compound	space group	method	valence-band separation Ev1 − Ev2 [eV]
MgSeF6	P2_1/c	r2SCAN	0.00
lithium tantalate	C2/m	r2SCAN	0.13